Simulation summary

crystal & symmetry & case & functional & result \\
\hline
alpha-VIr & - & v(V)^0, V-rich & r2SCAN & E_f (unrelaxed) 3.23 eV; net moment change 2.1 μ_B \\
cubic FeIr3 & Pm-3m & V(Ir)^0, Ir-rich & r2SCAN & E_f (unrelaxed) 1.89 eV; net moment change 0.4 μ_B \\
gamma-gallium selenide & R3m & V(Ga)^0, site 3a at 0 0 0.1, Ga-rich & r2SCAN+rVV10 & E_f (unrelaxed) 3.54 eV \\
monoclinic Y5Ga3 & C2/m & V(Ga)^0, site 8j at 0.2 0.3 0.79, Ga-rich & r2SCAN & E_f (unrelaxed) 2.44 eV; net moment change -0.9 μ_B \\
triclinic Ca(PF6)F & P-1 & V(P)^0, P-rich & r2SCAN & E_f (unrelaxed) 21.37 eV; net moment change 1 μ_B \\
L12 Pt3In & - & V(In)^0, In-rich & r2SCAN & E_f (unrelaxed) 3.17 eV; net moment change 0.0 μ_B \\
PtS & P42/mmc & neutral Pt vacancy, Pt-rich & r2SCAN & E_f (unrelaxed) 2.64 eV; net moment change 0.0 μ_B \\
inverse perovskite Ti3InN & - & V(N)^0, N-rich & r2SCAN & E_f (unrelaxed) 4.11 eV; net moment change 2 μ_B \\
low-temperature rhombohedral GaMo4S8 & - & V(S)^0, site 3a at 0 0 0.14, S-rich & r2SCAN & E_f (unrelaxed) 3.79 eV; net moment change 0.0 μ_B \\
tetragonal tantalum & P-421m & V(Ta)^0, site 8f at 0.07 0.76 0.25, Ta-rich & r2SCAN & E_f (unrelaxed) 3.85 eV; net moment change 0.0 μ_B \\
orthorhombic CaCu2O3 & Pmmn & V(O)^0, site 4e at 0.25 0.08 0.59, O-rich & r2SCAN & E_f (unrelaxed) 3.23 eV; net moment change 0.0 μ_B \\
Ag2HgGeS4 & Pc & neutral Ag vacancy, site 2a at 0.23 0.32 0.75, Ag-rich & r2SCAN & E_f (unrelaxed) 1.26 eV \\